First-principles data

With DFT (r2SCAN), we obtain for a neutral interstitial H atom (H_i) in BaO3Ti (No. 12) (30 atoms per supercell) a net spin moment of the cell of 1 μB and a largest spin moment on one atom of 0.483 μB.

Calculations on a neutral Tl monovacancy (V_Tl) in Au4S3Tl2 (No. 59) (36 atoms per supercell) with DFT-PBEsol (remark: doubtful) yield a net spin moment of the cell of 0.086 μB and a largest spin moment on one atom of 0.016 μB.

With N12, we obtain for Sb on the S site (Sb_S) in Ag2Cu2S4Ti (No. 121) (1/16 substitution) (remark: doubtful) a net spin moment of the cell of 0.337 μB and a largest spin moment on one atom of 0.044 μB.

Calculations on a neutral O monovacancy (V_O) (4-fold site) in BiFeO4 (No. 65) (24 atoms per supercell) with HSE12 (remark: doubtful: a label or description may not fit the structure that was computed) yield a net spin moment of the cell of 20 μB.

With DFT-PBEsol, we obtain for a neutral Al monovacancy (V_Al) (site 1 of 2) in Al2FeLaO6 (No. 146) (40 atoms per supercell) (remark: not the ground state; doubtful: the moment doesn't fit the electron count, so bands are partly filled on this k-mesh) a net spin moment of the cell of 15.43 μB and a largest spin moment on one atom of 3.311 μB.

Calculations on a neutral Ba vacancy in BaZnCl4 (Pbcn) (24-atom cell) with DFT (r2SCAN) yield a net spin moment of the cell of 2 μB and a largest spin moment on one atom of 0.243 μB.

Calculations on a neutral Br vacancy in CuFeCl3Br (P1) (24-atom cell) with DFT (r2SCAN) (remark: doubtful) yield a net spin moment of the cell of 0.150 μB and a largest spin moment on one atom of 3.762 μB.

Calculations on Sn substituting for Sb in CrSbSe3 (Pnma) (1 in 8) with r2SCAN+rVV10 yield a net spin moment of the cell of 23 μB and a largest spin moment on one atom of 3.033 μB.

Calculations on a neutral Fe interstitial in Zr2FePtSb2 (I-42d) (24-atom cell) with TASK (remark: doubtful) yield a net spin moment of the cell of 2 μB.

Calculations on Mg on the Ga site (Mg_Ga) in As2Ga2InSb (No. 119) (1/10 substitution) with DFT (r2SCAN) (remark: doubtful) yield a net spin moment of the cell of 0.250 μB and a largest spin moment on one atom of 0.033 μB.

Calculations on As substituting for S (4-fold site) in YCuS2 (Pnma) (1 in 16) with WC (remark: doubtful: the moment doesn't fit the electron count, so bands are partly filled on this k-mesh) yield a net spin moment of the cell of 0.709 μB and a largest spin moment on one atom of 0.321 μB.

Calculations on Br on the Se site (Br_Se) (next to 1 Cu and 3 Mn) in CuMnNaSe2 (No. 8) (1/12 substitution) with DFT (r2SCAN) yield a net spin moment of the cell of 1 μB and a largest spin moment on one atom of 4.316 μB.

Calculations on neutral antisite Sc on the vanadium sublattice (Sc_V) in Cr2O6ScV (No. 146) (40 atoms per supercell) with r2SCAN+rVV10 yield a net spin moment of the cell of 18 μB and a largest spin moment on one atom of 2.530 μB.

Calculations on a neutral Al monovacancy (V_Al) (6-fold site) in Al2NiO4 (No. 74) (28 atoms per supercell) with DFT (r2SCAN) yield a net spin moment of the cell of 5 μB and a largest spin moment on one atom of 1.132 μB.

With DFT-PBEsol, we obtain for Rh on the Mg site (Rh_Mg) in CMg2 (No. 225) (with 3.85% rhodium) (remark: doubtful: the cell's symmetry or starting geometry may have kept it from a lower structure) a net spin moment of the cell of 2.916 μB and a largest spin moment on one atom of 0.963 μB.

With DFT-PBEsol, we obtain for a neutral C monovacancy (V_C) in BC4KN4 (No. 88) (40 atoms per supercell) a net spin moment of the cell of 2 μB and a largest spin moment on one atom of 1.136 μB.